r²SCAN+rVV10 predicts that the etch step (*Si)(*SiH)2SiH + HF(g) + H2O(g) → (*SiH)2SiHF + *SiH + H2O(g) (HF breaking the Si-Si back bond, with H2O as the proton's relay) on (110) surface of silicon with every outermost atom terminated by a single hydrogen atom (1.25 nm² cell) (remark: the saddle covers only part of the step) has a difference in outward supercell dipole between the transition state and the starting surface (TS minus surface) of 0.34 e Å, a transition-state Hirshfeld charge of the reacting fluorine atom of -0.14 e and a transition-state Hirshfeld charge of the reacting oxygen atom of -0.08 e.

r²SCAN+rVV10 predicts that the etch step (*N)3Si(NH2) + HF(g) → (*N)2SiF(NH2) + *NH (HF breaking the Si-N back bond) on a-Si3N4 surface model with 4.3 NH2 sites and 4.3 NH sites per nm² (at the Si that starts bonded to N at 1.72, N at 1.75, N at 1.77 and N at 1.77 Å, whose 1.77 Å bond breaks, 1.16 nm² cell) (remark: its edge-sharing tetrahedra may be unusually reactive; one patch of a glass that a learned potential made; one site of one small amorphous model; the surface is metastable, as it has a lower form) has an outward dipole moment of the cell with the products adsorbed, relative to the unreacted surface of -0.14 e Å.

r²SCAN+rVV10 predicts that the etch step (*O)2SiF2 + CH3F(g) → (*O)SiF3 + *OCH3 (CH3F breaking the Si-O back bond; once the site has reacted with 1 HF) on (101) surface of α-cristobalite SiO2 with a single-silanol density of 4.9 nm⁻² (1.63 nm² cell) has an outward dipole moment of the cell with the products adsorbed, relative to the unreacted surface of 0.32 e Å.

r²SCAN+rVV10 gives a neutral Ge atom on Si's site in clean Si(001)-2×1, calculated in a cell of four dimers (1.18 nm² cell) a change in the cell's outward dipole (with Ge in the sixth atomic layer, from the slab with Ge in the ninth atomic layer) of 0.00 e Å.